At the r2SCAN+rVV10 level, GeSe2 (Fdd2) shows an electron DOS effective mass of 3.0 m_e, an effective DOS N_c (T = 300 K) of 1.3e+20 cm^-3, an energy distance from the lowest conduction band to the next of 0.16 eV, a hole effective mass of 5.5 m_e, a DOS effective mass m*_DOS (holes) of 6.7 m_e and a 300 K effective density of valence-band states N_V of 4.4e+20 cm^-3.
At the r²SCAN level, Ca3GaP3 (Pnma, #62) shows an electron DOS effective mass of 0.58 m_e, an effective DOS N_c (T = 300 K) of 1.1e+19 cm^-3, an energy distance from the lowest conduction band to the next of 0.03 eV, a hole effective mass of 0.53 m_e, a DOS effective mass m*_DOS (holes) of 0.69 m_e and a 300 K effective density of valence-band states N_V of 1.5e+19 cm^-3.
At the r²SCAN level, Tm4N2S3 (C2/m, #12) shows an electron DOS effective mass of 2.1 m_e, an effective DOS N_c (T = 300 K) of 7.6e+19 cm^-3, an energy distance from the lowest conduction band to the next of 1.12 eV, a hole effective mass of 0.71 m_e, a DOS effective mass m*_DOS (holes) of 1.0 m_e and a 300 K effective density of valence-band states N_V of 2.7e+19 cm^-3.
At the r²SCAN level, SrPtWO6 (P312, #149) shows an electron DOS effective mass of 6.1 m_e, an effective DOS N_c (T = 300 K) of 3.8e+20 cm^-3, an energy distance from the lowest conduction band to the next of 0.15 eV, a hole effective mass of 1.9 m_e, a DOS effective mass m*_DOS (holes) of 2.8 m_e and a 300 K effective density of valence-band states N_V of 1.2e+20 cm^-3.
According to r²SCAN, CaAg2GeS4 (I222, #23) has an electron DOS effective mass of 0.29 m_e, an effective DOS N_c (T = 300 K) of 4e+18 cm^-3, an energy distance from the lowest conduction band to the next of 1.03 eV, a hole effective mass of 0.43 m_e, a DOS effective mass m*_DOS (holes) of 0.50 m_e and a 300 K effective density of valence-band states N_V of 8.9e+18 cm^-3.
At the r2SCAN+rVV10 level, KNaMg2Sb2 (P4mm) shows an electron DOS effective mass of 0.60 m_e, an effective DOS N_c (T = 300 K) of 1.2e+19 cm^-3, an energy distance from the lowest conduction band to the next of 0.38 eV, a hole effective mass of 0.58 m_e, a DOS effective mass m*_DOS (holes) of 3.2 m_e and a 300 K effective density of valence-band states N_V of 1.4e+20 cm^-3.
At the r2SCAN+rVV10 level, KInP (C2/m, #12) shows an electron DOS effective mass of 0.97 m_e, an effective DOS N_c (T = 300 K) of 2.4e+19 cm^-3, an energy distance from the lowest conduction band to the next of 0.60 eV, a hole effective mass of 0.99 m_e, a DOS effective mass m*_DOS (holes) of 1.8 m_e and a 300 K effective density of valence-band states N_V of 6e+19 cm^-3.
At the r2SCAN+U+rVV10 level, CuFeI2Br2 (P1, #1) shows an electron DOS effective mass of 6.5 m_e, an effective DOS N_c (T = 300 K) of 4.2e+20 cm^-3, a ΔE to next CB (same spin) of 0.10 eV, a hole effective mass of 4.4 m_e, a DOS effective mass m*_DOS (holes) of 4.6 m_e and a 300 K effective density of valence-band states N_V of 2.5e+20 cm^-3.
At the r²SCAN level, Na2CaUS4 (I-4m2, #119) shows an electron DOS effective mass of 5.3 m_e, an effective DOS N_c (T = 300 K) of 3.1e+20 cm^-3, a ΔE to next CB (same spin) of 0.06 eV, a hole effective mass of 4.8 m_e, a DOS effective mass m*_DOS (holes) of 5.8 m_e and a 300 K effective density of valence-band states N_V of 3.5e+20 cm^-3.
At the r2SCAN+rVV10 level, Sr3BiP (P21/c, #14) shows an electron DOS effective mass of 0.19 m_e, an effective DOS N_c (T = 300 K) of 2.1e+18 cm^-3, an energy distance from the lowest conduction band to the next of 0.55 eV, a hole effective mass of 1.6 m_e, a DOS effective mass m*_DOS (holes) of 3.1 m_e and a 300 K effective density of valence-band states N_V of 1.3e+20 cm^-3.
According to r2SCAN+U, Ce(HCO2)3 (R3m, #160) has an electron DOS effective mass of 20 m_e, an effective DOS N_c (T = 300 K) of 2.3e+21 cm^-3, a ΔE to next CB (same spin) of 0.01 eV, an energy distance to the bottom of the conduction band of opposite spin of 0.63 eV, a DOS effective mass m*_DOS (holes) of 18 m_e and a 300 K effective density of valence-band states N_V of 1.9e+21 cm^-3.
At the r²SCAN level, antifluorite Mg2Ge (Fm-3m) shows an electron DOS effective mass of 0.58 m_e, an effective DOS N_c (T = 300 K) of 1.1e+19 cm^-3, an energy distance from the lowest conduction band to the next of 0.51 eV, a hole effective mass of 0.36 m_e, a DOS effective mass m*_DOS (holes) of 1.8 m_e and a 300 K effective density of valence-band states N_V of 6.1e+19 cm^-3. Measurements on Mg2Ge (Fm-3m) find a hole mass of 0.31 m_e (CaF2 type, two degenerate upper valence bands, single value).
At the r2SCAN+U level, Ba4FeTi2O10 (Cmce, #64) shows an electron DOS effective mass of 2.2 m_e, an effective DOS N_c (T = 300 K) of 8.3e+19 cm^-3, a ΔE to next CB (same spin) of 0.00 eV, an energy distance to the bottom of the conduction band of opposite spin of 0.29 eV, a hole effective mass of 13 m_e and a DOS effective mass m*_DOS (holes) of 9.2 m_e.
At the r²SCAN level, Sr3AgSbO6 (R-3c, #167) shows an electron DOS effective mass of 0.39 m_e, an effective DOS N_c (T = 300 K) of 6.1e+18 cm^-3, an energy distance from the lowest conduction band to the next of 1.89 eV, a hole effective mass of 4.6 m_e, a DOS effective mass m*_DOS (holes) of 13 m_e and a 300 K effective density of valence-band states N_V of 1.2e+21 cm^-3.
At the r2SCAN+rVV10 level, RbAgHfTe3 (P21/m, #11) shows an electron DOS effective mass of 1.2 m_e, an effective DOS N_c (T = 300 K) of 3.2e+19 cm^-3, an energy distance from the lowest conduction band to the next of 0.20 eV, a hole effective mass of 0.43 m_e, a DOS effective mass m*_DOS (holes) of 0.79 m_e and a 300 K effective density of valence-band states N_V of 1.8e+19 cm^-3.
At the r²SCAN level, Ca2YSbO6 (R-3) shows an electron DOS effective mass of 0.46 m_e, an effective DOS N_c (T = 300 K) of 7.8e+18 cm^-3, an energy distance from the lowest conduction band to the next of 1.07 eV, a hole effective mass of 2.5 m_e, a DOS effective mass m*_DOS (holes) of 5.4 m_e and a 300 K effective density of valence-band states N_V of 3.2e+20 cm^-3.
At the r2SCAN+rVV10 level, BaSrZnAs2 (Cmc21, #36) shows an electron DOS effective mass of 0.30 m_e, an effective DOS N_c (T = 300 K) of 4.1e+18 cm^-3, an energy distance from the lowest conduction band to the next of 0.51 eV, a hole effective mass of 0.42 m_e, a DOS effective mass m*_DOS (holes) of 0.49 m_e and a 300 K effective density of valence-band states N_V of 8.7e+18 cm^-3.
According to r2SCAN+rVV10, C6H6O3 (P-1, #2) has an electron DOS effective mass of 6.4 m_e, an effective DOS N_c (T = 300 K) of 4e+20 cm^-3, an energy distance from the lowest conduction band to the next of 0.00 eV, a hole effective mass of 2.8 m_e, a DOS effective mass m*_DOS (holes) of 5.4 m_e and a 300 K effective density of valence-band states N_V of 3.2e+20 cm^-3.
According to r2SCAN+rVV10, SnCl2F2 (P-1, #2) has an electron DOS effective mass of 0.75 m_e, an effective DOS N_c (T = 300 K) of 1.6e+19 cm^-3, an energy distance from the lowest conduction band to the next of 1.53 eV, a hole effective mass of 2.4 m_e, a DOS effective mass m*_DOS (holes) of 6.8 m_e and a 300 K effective density of valence-band states N_V of 4.5e+20 cm^-3.
At the r²SCAN level, EuH2 (Pnma, #62) shows an electron DOS effective mass of 1.4 m_e, an effective DOS N_c (T = 300 K) of 4.4e+19 cm^-3, a ΔE to next CB (same spin) of 0.00 eV, an energy distance to the bottom of the conduction band of opposite spin of 0.48 eV, a hole effective mass of 29 m_e and a DOS effective mass m*_DOS (holes) of 30 m_e.
According to r²SCAN, MgTiIrAl (F-43m) has an electron DOS effective mass of 1.9 m_e, an effective DOS N_c (T = 300 K) of 6.5e+19 cm^-3, an energy distance from the lowest conduction band to the next of 0.17 eV, a hole effective mass of 1.1 m_e, a DOS effective mass m*_DOS (holes) of 4.4 m_e and a 300 K effective density of valence-band states N_V of 2.3e+20 cm^-3.
At the r²SCAN level, Cs3AuGe4 (Pmmn, #59) shows an electron DOS effective mass of 1.2 m_e, an effective DOS N_c (T = 300 K) of 3.3e+19 cm^-3, an energy distance from the lowest conduction band to the next of 0.00 eV, a hole effective mass of 0.53 m_e, a DOS effective mass m*_DOS (holes) of 3.6 m_e and a 300 K effective density of valence-band states N_V of 1.7e+20 cm^-3.
At the r2SCAN+rVV10 level, Ba2AuP (R-3m, #166) shows an electron DOS effective mass of 0.73 m_e, an effective DOS N_c (T = 300 K) of 1.6e+19 cm^-3, an energy distance from the lowest conduction band to the next of 0.93 eV, a hole effective mass of 4.8 m_e, a DOS effective mass m*_DOS (holes) of 17 m_e and a 300 K effective density of valence-band states N_V of 1.7e+21 cm^-3.
At the r²SCAN level, BaCe2CoS5 (I4/mcm, #140) shows an electron DOS effective mass of 3.0 m_e, an effective DOS N_c (T = 300 K) of 1.3e+20 cm^-3, a ΔE to next CB (same spin) of 0.10 eV, a DOS effective mass m*_DOS (holes) of 22 m_e, a 300 K effective density of valence-band states N_V of 2.6e+21 cm^-3 and a spacing between the uppermost valence band and the next one of like spin of 0.00 eV.